Calculated properties

silyl-transfer reaction WBr₅ + SiH₂Cl₂ → W(SiHCl₂)Br₄ + HBr in the gas phase by r2SCAN-D4//ωB97X-D3(BJ) (remark: not checked against measurements; strong spin-orbit coupling is left out) -> enthalpy barrier at 298 K with respect to the free reactants on the doublet potential energy surface 105.8 kJ/mol